DFT-PBE predicts that VMoTi2Si4 in Pmm2, #25 ((010) biaxial strain, ε = +3%) has a longest Ti bond length in the first coordination shell of 3.026 Å and an ε_zz (z normal to the (010) plane) of -2.557 %.

DFT-PBE predicts that Ti3HfO8 in C2/m, #12 (-1.6% uniaxial strain parallel to [001]) has a longest Ti bond length in the first coordination shell of 2.036 Å and a mean lateral strain ε_lat of 0.571 %.

DFT (r2SCAN) predicts that Ti2HfBaO7 in Imma, #74 (pressurized to 16 GPa) has a longest Ti bond length in the first coordination shell of 1.989 Å and a (V − V_0)/V_0 of -7.366 %.

DFT (r2SCAN) predicts that Ta2TiHfSi8 in Pm, #6 ((001) biaxial strain, ε = -3.6%) has a longest Ti bond length in the first coordination shell of 2.871 Å and an ε_zz (z normal to the (001) plane) of 3.566 %.

DFT-PBEsol predicts that VTiO4 in Pc, #7 ((010) biaxial strain, ε = +3%) has a longest Ti bond length in the first coordination shell of 2.234 Å and an ε_zz (z normal to the (010) plane) of -3.320 %.

DFT-PBE predicts that Ti3WO8 in C2/m, #12 ((010) biaxial strain, ε = +0.75%) has a longest Ti bond length in the first coordination shell of 2.044 Å and an ε_zz (z normal to the (010) plane) of -0.516 %.

DFT (LDA) gives NbTiN2 in C2/m, #12 (+1.6% uniaxial strain parallel to [100]) a longest Ti bond length in the first coordination shell of 2.147 Å and a mean lateral strain ε_lat of -0.456 %.

DFT-PBEsol predicts that TlGaTi2S6 in Pmm2 (-1.5% uniaxial strain along [100]) has a longest Ti bond length in the first coordination shell of 2.579 Å and a mean lateral strain ε_lat of 1.574 %.